formula; symmetry; case; theory; remark; E_surf [J m⁻²]
(110) Au3CuIn2 surface; P4mm, No. 99; 10.0 Å film; WC; doubtful: it includes the strain energy of another functional's geometry; 0.7